{"compound": "ZrTi3Pd2", "space_group": "Amm2", "method": "DFT-PBEsol", "longitudinal wave velocity of the polycrystalline aggregate [km/s]": 5.483, "S-wave velocity of the polycrystalline material [km/s]": 2.778, "Debye temperature from elastic constants [K]": 363.7}
{"compound": "MgCoSb", "space_group": "F-43m", "method": "PET-OMat-S (machine-learned potential)", "longitudinal wave velocity of the polycrystalline aggregate [km/s]": 4.837, "S-wave velocity of the polycrystalline material [km/s]": 2.624, "Debye temperature from elastic constants [K]": 329.3}
{"compound": "CaCuAgIn", "space_group": "F-43m", "method": "PET-OMAD-S (machine-learned potential)", "longitudinal wave velocity of the polycrystalline aggregate [km/s]": 3.573, "S-wave velocity of the polycrystalline material [km/s]": 1.631, "Debye temperature from elastic constants [K]": 203.8}
{"compound": "Ta2TiN3", "space_group": "Amm2", "method": "DFT-PBEsol", "longitudinal wave velocity of the polycrystalline aggregate [km/s]": 7.122, "S-wave velocity of the polycrystalline material [km/s]": 4.251, "Debye temperature from elastic constants [K]": 644.1}
{"compound": "Na3LiSr2Se4", "space_group": "Cm", "method": "DFT-PBEsol", "longitudinal wave velocity of the polycrystalline aggregate [km/s]": 4.005, "S-wave velocity of the polycrystalline material [km/s]": 2.296, "Debye temperature from elastic constants [K]": 255.6}
{"compound": "Ba2CaMg6Sb6", "space_group": "P-31m", "method": "DFT-PBEsol", "longitudinal wave velocity of the polycrystalline aggregate [km/s]": 4.152, "S-wave velocity of the polycrystalline material [km/s]": 2.443, "Debye temperature from elastic constants [K]": 258.0}
{"compound": "ScAgCuAl", "space_group": "F-43m", "method": "PET-MAD-S 1.6 (machine-learned potential)", "longitudinal wave velocity of the polycrystalline aggregate [km/s]": 4.811, "S-wave velocity of the polycrystalline material [km/s]": 2.490, "Debye temperature from elastic constants [K]": 327.4}
{"compound": "AlGa3N4", "space_group": "P-43m", "method": "DFT-r2SCAN", "longitudinal wave velocity of the polycrystalline aggregate [km/s]": 8.026, "S-wave velocity of the polycrystalline material [km/s]": 4.581, "Debye temperature from elastic constants [K]": 677.9}
{"compound": "AlIn3AsBi3", "space_group": "Pmm2", "method": "DFT-PBEsol", "longitudinal wave velocity of the polycrystalline aggregate [km/s]": 3.120, "S-wave velocity of the polycrystalline material [km/s]": 1.624, "Debye temperature from elastic constants [K]": 167.8}
{"compound": "TiCu5", "space_group": "F-43m", "method": "EAM (force field)", "longitudinal wave velocity of the polycrystalline aggregate [km/s]": 4.707, "S-wave velocity of the polycrystalline material [km/s]": 2.498, "Debye temperature from elastic constants [K]": 352.3}
{"compound": "Mg2SiSe4", "space_group": "Fd-3m", "method": "DFT-PBEsol", "longitudinal wave velocity of the polycrystalline aggregate [km/s]": 4.929, "S-wave velocity of the polycrystalline material [km/s]": 2.616, "Debye temperature from elastic constants [K]": 310.8}
{"compound": "ZrTi3Zn2N2", "space_group": "Pm", "method": "DFT-PBEsol", "longitudinal wave velocity of the polycrystalline aggregate [km/s]": 6.241, "S-wave velocity of the polycrystalline material [km/s]": 3.396, "Debye temperature from elastic constants [K]": 474.5}
{"compound": "HfTiTa6Si4", "space_group": "Amm2", "method": "DFT-PBEsol", "longitudinal wave velocity of the polycrystalline aggregate [km/s]": 5.508, "S-wave velocity of the polycrystalline material [km/s]": 3.193, "Debye temperature from elastic constants [K]": 419.0}
{"compound": "MgCuAgSiSe4", "space_group": "I-4", "method": "HISS", "longitudinal wave velocity of the polycrystalline aggregate [km/s]": 4.298, "S-wave velocity of the polycrystalline material [km/s]": 2.131, "Debye temperature from elastic constants [K]": 248.6}
{"compound": "V3Cr4W5", "space_group": "Imm2", "method": "DFT-PBEsol", "longitudinal wave velocity of the polycrystalline aggregate [km/s]": 5.753, "S-wave velocity of the polycrystalline material [km/s]": 3.011, "Debye temperature from elastic constants [K]": 420.6}
{"compound": "TaVSn2", "space_group": "Imm2", "method": "DFT-PBEsol", "longitudinal wave velocity of the polycrystalline aggregate [km/s]": 4.889, "S-wave velocity of the polycrystalline material [km/s]": 2.769, "Debye temperature from elastic constants [K]": 332.0}